NdCuAl3(100) surface [I4mm], 4.2 Å film
functional: PBEsol
DOS near EF (about ±0.2 eV): 1.652 states/eV per atom
degree of spin polarisation around EF: 44.56 %
highest spin moment of any atom: 3.380 Bohr magnetons

Y2PtSi(010) surface [Amm2], 5.9 Å film
functional: r2SCAN+SOC
DOS near EF (about ±0.2 eV): 0.875 states/eV per atom

BaIrCu(100) surface [C2/m], 15.9 Å film
functional: r²SCAN
DOS near EF (about ±0.2 eV): 0.424 states/eV per atom

FrAgF5 [C2/m], (100) surface, 4.4 Å film
functional: HSE06
DOS near EF (about ±0.2 eV): 0.061 states/eV per atom

CsCl-type LaAg(110) surface [Pm-3m], 15.9 Å film
functional: HSE06
DOS near EF (about ±0.2 eV): 0.805 states/eV per atom

LiCrSe2, (11-20) slab, about 7 Å thick ({110} on the underlying cubic axes), with Cu for the outermost Li
functional: WC
DOS near EF (about ±0.2 eV): 0.271 states/eV per atom
degree of spin polarisation around EF: 100 %
highest spin moment of any atom: 3.199 Bohr magnetons

Sc3Zr2Co2, (001) slab, about 15 Å thick (on the ordered crystal's own axes), with Lu for the outermost Sc
functional: LDA+SOC
DOS near EF (about ±0.2 eV): 1.284 states/eV per atom

V9W(010) surface [P21/m], 4.2 Å film
functional: r2SCAN+SOC
DOS near EF (about ±0.2 eV): 1.577 states/eV per atom